FeAlGe (I4mm, tetragonal), arsenic replacing germanium (As_Ge), 1 of 9 replaced
functional: GGA-PBEsol
substitution energy: 0.4 eV